First-principles data

The 197Au Mössbauer spectrum of CuAuO2 [I4122] was studied in r2SCAN meta-GGA, where its QS(Au) equals 2.78 mm/s, its Au-site V_zz equals 25.6 ×10²¹ V/m² and its quadrupole asymmetry parameter for gold equals 0.40. Ni5Rh2Cu [I4/mmm] was studied in r²SCAN + SOC, where its Rh orbital moment for magnetization along the c axis equals 0.063 μB and its orbital moment of Rh for a-axis magnetisation equals 0.066 μB. Holes in K5La4Si4O16F [I-4] was studied in r²SCAN + SOC (remark: The holes are so heavy that they may hop rather than move in bands, which the calculation assumes), where its peak relaxation-time-normalized power factor at 300 K equals 7.2 ×10¹⁰ W/(m K² s), its peak relaxation-time-normalized power factor at 600 K equals 9.2 ×10¹⁰ W/(m K² s) and its peak relaxation-time-normalized power factor at 900 K equals 11 ×10¹⁰ W/(m K² s). Within r²SCAN + SOC, WZrO₄ [No. 141] is found to have a magnetic anisotropy energy density of 5.91 MJ/m³, an E_MAE of 2.3 meV per magnetic atom, an anisotropy field of 40 T, a dimensionless magnetic hardness (κ) of 7.42 and a theoretical (BH)_max of 27 kJ/m³. Within r2SCAN meta-GGA, Ir-193 Mossbauer data on IrSc₂Si₂ [No. 127] is found to have a QS(Ir) of 0.90 mm/s, an Ir-site V_zz of 5.86 ×10²¹ V/m² and a quadrupole asymmetry parameter for iridium of 0.00. AlMnIr₂ [No. 123] was studied in r2SCAN meta-GGA, where its Ir-site V_zz equals 3.05 ×10²¹ V/m², its quadrupole asymmetry parameter for iridium equals 0.04, its absolute value of eQV_zz/h at the iridium nucleus equals 60.1 MHz and its highest NQR transition frequency for Ir equals 30.1 MHz. RbKBiF6 [P-31c] was studied in r2SCAN meta-GGA, where its net magnetic moment μ equals 0.00 μB/atom. PtPd₆Mg [No. 225] was studied in r2SCAN meta-GGA, where its ħω of the lowest plasmon equals 23.83 eV.